MgZnSSe [No. 6], biaxial ε_∥ = +0.8%, (001) plane | DFT (r2SCAN) | mean atomic volume 23 Å³/atom
O1-nickel dioxide [No. 164], P-3m1 symmetry prior to optimization | r2SCAN+rVV10 | mean atomic volume 10 Å³/atom
Ca₃Cd₄In₂ [No. 12] | DFT-PBEsol | mean atomic volume 25 Å³/atom
Li₂RaGeSe₄ [No. 121], uniaxially strained by -2.4% along [100] | DFT-PBEsol | mean atomic volume 26 Å³/atom